Computed values

Task: estimate the DFT (r2SCAN) result for vacancy-mediated migration of Li in tetragonal NTi2 in P4_2/mnm, tetragonal (substitutional on the Ti site, paired with V_Ti).
Answer: local magnetic moment on Li in the transition state 0.0 μ_B, saddle-point relaxation volume -3.8 Å3 and minimum Li-N distance at the transition state 2.02 Å